When IrPt₂O₆ in Pnnm, No. 58 is calculated with DFT (r2SCAN), the D_calc is 11.67 g/cm3, the energy above the lowest-energy combination of other phases is 18 meV atom⁻¹ and the density of states at the Fermi energy is 0.21 per eV per atom.

When RhSc₄Li₁₉Ge₈ in F4̄3m, No. 216 (NM calculation) is calculated with DFT (r2SCAN), the D_calc is 3.41 g/cm3, the cohesive energy (E_coh) is 3.05 eV atom⁻¹ and the density of states at the Fermi energy is 0.201 per eV per atom.